First-principles data

Compound; Method; Remark; Common logarithm of the desorption rate coefficient k_des in s⁻¹ at 200 °C; Common logarithm of the desorption rate coefficient k_des in s⁻¹ at 300 °C; Common logarithm of the desorption rate coefficient k_des in s⁻¹ at 400 °C
Al(CH3)Cl2 adsorbed on Al-terminated Al3Ta(110); detailed balance with unit sticking on RPBE//rev-vdW-DF2; the same calculation in rev-vdW-DF2 missed its lab check on binding energies; 5.5; 7.5; 8.9